## Hf2MnRu (P4/mmm)
r²SCAN results
net moment: 0.0 μB per atom

## Al8La7O24Sc (Pm-3m)
r²SCAN results
energy of formation: -3.5 eV per atom